Calculated properties

β-Si3N4 (P63/m), vacancy of Si next to interstitial O, charge +3, spin 1/2, about C1 symmetry, nucleus: N with 1 O at 1.41 Å and 2 Si at 1.72 to 1.74 Å, 2.26 Å from the atom with the most spin; DD-PBE0 on HSE06 geometries; ¹⁴N isotropic hyperfine coupling constant 5.60 MHz; b(¹⁴N) in A∥ = a + 2b 1.22 MHz; e²Qq/h (¹⁴N) 7.92 MHz; Voronoi spin population of the atom 0.015 electrons